DFT results

Task: estimate the DFT-HSE06 result for In3Al3As2Sb4 [P3m1].
Answer: formation energy -0.3 eV per atom

Task: estimate the DFT-r2SCAN result for Ca$_2$Bi$_2$O$_7$ [P-1].
Answer: formation energy -1.7 eV per atom

Task: estimate the DFT (LDA) result for Sn2PbGeSe2Te2 [Pm].
Answer: formation energy -0.2 eV per atom

Q: What does PBEsol+D3(BJ) give for CsRbInBr$_5$ [Pmmm]?
A: The formation energy is -1.6 eV per atom.

Task: estimate the rev-vdW-DF2 result for IrNiCuAl$_3$ [P4mm].
Answer: formation energy -0.6 eV per atom

Task: estimate the DFT-PBEsol result for dehydroxylated pyrophyllite (Al$_2$Si$_4$O$_{11}$) (remark: doubtful: it includes the strain energy of another functional's geometry).
Answer: formation energy -2.8 eV per atom

Task: estimate the SCAN result for NaGeSb [P3m1].
Answer: formation energy -0.2 eV per atom

Q: What does N12 give for Li$_6$YLuAs$_4$ [C2/m]?
A: The formation energy is -0.8 eV per atom.

Q: What does DFT-HSE06 give for orthorhombic BaSrZnSb₂ [Cmc2₁]?
A: The formation energy is -1.0 eV per atom.

Q: What does optB86b-vdW give for Pb2Ge3 [R3m] (remark: doubtful: it includes the strain energy of another functional's geometry)?
A: The formation energy is 0.3 eV per atom.

Task: estimate the DFT-PBEsol result for BaAu$_3$Si [R3m].
Answer: formation energy -0.6 eV per atom

Task: estimate the MACE-MPA-0 (machine-learned potential) result for MgCu$_4$S$_3$Te$_2$ [R3m].
Answer: formation energy -0.2 eV per atom